Simulation summary

Within r2SCAN, the (101) surface of Y2CoAl4Ge2 (I4/mmm) (8.0 Å film) is found to have a workfunction of 3.90 eV. A Si_{P} center (next to 2 Ga and 2 In) in In₂GaAlP₄ (Amm2, #38) (1 in 24) was studied in LDA, where its calculated max. energy gap near EF equals 0.889 eV and its calculated gap between the highest occupied and lowest unoccupied levels equals 0.000 eV. When undoped Al0.25Ga0.25In0.5P (alloy, F-43m) is measured, the band gap is 2.25 eV (disordered alloy, at direct-indirect crossover composition). Within r2SCAN, TiRu₆Al₅ (C2/m, #12) is found to have a density of electronic states g(E) within roughly 0.4 eV on either side of the Fermi level of 0.720 states/eV per atom. A Pt_{Co} center (4-fold site) in Hf₂Co₁₂Si₇ (P-6, #174) (1 in 24) was studied in SevenNet-l3i5 (machine-learned potential), where its ΔE_sub equals -0.25 eV. Within r2SCAN, Ru₃PtZn (C2/c, #15) is found to have a theoretical density of 13.53 g/cm3, a mean NN distance of 2.619 Å, an a of 4.691 Å, a lattice parameter b of 13.35 Å, a lattice constant c of 4.700 Å and a β angle of the conventional unit cell of 109.9 deg. Pb5S2Se3 (Immm) was studied in PBEsol, where its calculated minimum vertical band gap equals 0.167 eV. Within optPBE-vdW, the Ti₂V₂Ir(101) surface (I4/mmm, #139) (11.9 Å film) is found to have a calculated bandgap energy of 0.00 eV. ScInAlN₃ (C2/c, #15) was studied in TM, where its me* equals 0.62 m_0. Rh₂NiZn₃ (P4/mmm, #123) was studied in r2SCAN, where its a equals 2.964 Å, its lattice constant c equals 8.734 Å, its theoretical density equals 9.967 g/cm3, its mean NN distance equals 2.537 Å and its mean interatomic distance between nickel and its 8 nearest neighbouring atoms equals 2.500 Å. Within PBEsol, Sc₃MoN₄ (P2/c, #13) is found to have a θD^el of 828.9 K. Within r²SCAN+rVV10, CoCl₃ (C2/m, #12) (remark: doubtful) is found to have a hole effective mass mh* harmonically averaged over directions of 3.031 m_0. Within LDA, Ti10B5CSi4 (Pm) is found to have a calculated bandgap energy of 0.00 eV. Within HSE06, AlInB₄N₂Sb₄ (Cm, #8) (remark: doubtful: it includes the strain energy of another functional's geometry) is found to have an AlB₂NSb₂–InB₂NSb₂ mixing energy (P3m1 endmembers as reference) of -13.36 meV per atom. Within PBEsol, a (100)-cut slab of TiIrAu (about 13 Å thick (on the ordered crystal's own axes)) is found to have an a of 2.901 Å, a lattice parameter b of 7.355 Å, a mean NN distance of 2.634 Å and a geometric thickness (center to center of the outermost atoms) of 11.61 Å. A Baᵢ⁰ center in BaCoSi (P4/nmm, #129) (24-atom cell) was studied in AM05, where its density of electronic states g(E) within roughly 0.4 eV on either side of the Fermi level equals 0.760 states/eV per atom and its largest local magnetic moment (spin contribution) equals 0.000 Bohr magnetons. A V_{In}⁰ center (site 2 of 2) in In₄GaAlN₆ (R3, #146) (24-atom cell, from the pure elements) was studied in SevenNet-l3i5 (machine-learned potential), where its defect formation enthalpy ΔHf equals 5.76 eV. Within r2SCAN, the V₄SiSe₈(001) surface (F-43m, #216) (14.9 Å film) (remark: doubtful) is found to have a workfunction of 4.78 eV. A Ge_{Si} center (6-fold site) in Hf₂Ni₁₂Si₇ (P-3, #147) (1 in 14) was studied in r2SCAN, where its a equals 9.170 Å, its lattice constant c equals 3.514 Å, its doped-site bond distance d_avg, averaged over the 6 nearest neighbours equals 2.323 Å and its volume change per atom equals 0.521 %. the Co₅Pt₂(001) surface (C2/m, #12) (17.1 Å film) was studied in HSEsol, where its density of electronic states g(E) within roughly 0.2 eV on either side of the Fermi level equals 0.300 states/eV per atom, its spin polarisation of the electronic states near the Fermi level equals -23.85 % and its largest local magnetic moment (spin contribution) equals 2.350 Bohr magnetons. A Rh_{Ir}⁰ center in Mg₃Ir₂RhSn₃ (P-62m, #189) (27-atom cell) was studied in HSE06, where its density of electronic states g(E) within roughly 0.4 eV on either side of the Fermi level equals 0.349 states/eV per atom. Within HSE06, Mg₂AgAlS₄ (I-42m, #121) is found to have a cell volume per atom of 22.1 Å3/atom. A V_{Ge}⁰ center in Si₄GeSn₃ (P3m1, #156) (32-atom cell, from the pure elements) was studied in r2SCAN, where its defect formation enthalpy ΔHf equals 1.60 eV. Bi₃SeS₃ (P2₁/m, #11) was studied in PBEsol+D3(BJ) (remark: doubtful), where its density of electronic states g(E) within roughly 0.4 eV on either side of the Fermi level equals 0.253 states/eV per atom. Cd₂BiSbO₆ (R3, #146) was studied in HSE06, where its formation enthalpy equals -1.21 eV per atom. A Pd_{V}⁰ center in VPd₅Au₂ (I4/mmm, #139) (32-atom cell) was studied in HSE12s (remark: doubtful: a missing or small moment may come from starting with too little spin, or none), where its density of electronic states g(E) within roughly 0.4 eV on either side of the Fermi level equals 0.454 states/eV per atom. A neutral Mo vacancy (site 2 of 2) in Mo2Ir3Rh3 (P-6m2) (24-atom cell, from the pure elements) was studied in r²SCAN+rVV10+SOC (remark: doubtful: it includes the strain energy of another functional's geometry), where its defect formation enthalpy ΔHf equals 2.79 eV. Within PBEsol, a Zn_{Ni} center in NiAlGe (F-43m, #216) (1 in 8) is found to have a ΔE_sub of 1.48 eV. Within r²SCAN+SOC, the Au₆CuAl₂(001) surface (Fmmm, #69) (6.2 Å film) (remark: doubtful) is found to have a density of electronic states g(E) within roughly 0.2 eV on either side of the Fermi level of 0.339 states/eV per atom. delafossite PtCoO₂ was studied in PBEsol, where its density of electronic states g(E) within roughly 0.4 eV on either side of the Fermi level equals 0.250 states/eV per atom. Within PET-OMAD-S (machine-learned potential), LuPb₂ (I4/mmm, #139) is found to have a formation enthalpy of -0.24 eV per atom. K₂MgH₃F (Immm, #71) was studied in PET-MAD-S 1.6 (machine-learned potential), where its arithmetic mean of the Voigt and Reuss shear moduli equals 24.07 GPa, its VRH Young's modulus equals 56.27 GPa, its ν (Hill average) equals 0.169, its longitudinal wave velocity of the polycrystalline aggregate equals 5.619 km/s, its transverse sound velocity vt of the polycrystalline aggregate equals 3.546 km/s and its θD^el equals 466.6 K. Within PBEsol, a neutral vanadium antisite on the Mn site in V₄W₃Mn (P4/mmm, #123) (32-atom cell, from the pure elements) is found to have a defect formation enthalpy ΔHf of 0.30 eV.